{"compound": "Na3NdHo2Se6", "space_group": "C2/m", "method": "r2SCAN+rVV10", "E_form [eV atom⁻¹]": -1.98}